First-principles data

crystal, space group, system, functional, remark, "Ea(Mo, ∥ c, 300 °C) for net transport, non-tracer [eV]", log₁₀ of the c-axis Mo diffusivity for net mass transport (not the tracer diffusivity) in cm²/s at 100 °C, log₁₀ of the c-axis Mo diffusivity for net mass transport (not the tracer diffusivity) in cm²/s at 300 °C, log₁₀ of the c-axis Mo diffusivity for net mass transport (not the tracer diffusivity) in cm²/s at 400 °C, "D0 of Mo for net transport (not tracer), ∥ c [cm²/s]", "ΔV* for Mo diffusion ∥ c (net transport, not tracer) [atomic volumes]"
tetragonal MoSi₂, #139, 0.2 at% Si above stoichiometry, r2SCAN + transition-state theory with r2SCAN vibrations, this method missed its lab check on diffusion in compounds; a lower path may exist; may not be converged with the cell's size, 6.61, -91.4, -60.3, -51.7, 0.007, 0.10